Calculated properties

Crystal & Symmetry & Case & Functional & Result \\
\hline
PtMgCaGe$_2$ & No. 119 & - & r2SCAN & ρλ figure of merit for c-axis transport 22.58 10⁻¹⁶ Ω m² \\
AgCuZr$_4$ & No. 123 & constrained to the Zr$_4$AuAg lattice & r2SCAN & ρλ figure of merit for c-axis transport 30.35 10⁻¹⁶ Ω m² \\
InLa$_2$Te & No. 123 & - & PBEsol & ρλ figure of merit for c-axis transport 18.38 10⁻¹⁶ Ω m² \\
YSc2Pd3 & P4/mmm & - & r2SCAN & ρλ figure of merit for c-axis transport 9.447 10⁻¹⁶ Ω m² \\
Sn$_2$Cd$_2$Sr & No. 139 & constrained to the SrCd$_2$Ge$_2$ lattice & r2SCAN & ρλ figure of merit for c-axis transport 17.86 10⁻¹⁶ Ω m² \\
SrRu2As2 & I4/mmm & - & PBEsol & ρλ figure of merit for c-axis transport 18.21 10⁻¹⁶ Ω m² \\
AgZr$_4$Hf & No. 123 & - & PBEsol & ρλ figure of merit for c-axis transport 22.75 10⁻¹⁶ Ω m²; ν$_{VRH}$ 0.338; polycrystalline longitudinal elastic wave velocity v$_l$ 4.266 km s⁻¹; v$_t$ (polycrystal) 2.109 km s⁻¹; Debye temperature from elastic constants 254.9 K \\
Ir$_2$HfSc$_2$ & No. 164 & - & r2SCAN & ρλ figure of merit for c-axis transport 12.42 10⁻¹⁶ Ω m² \\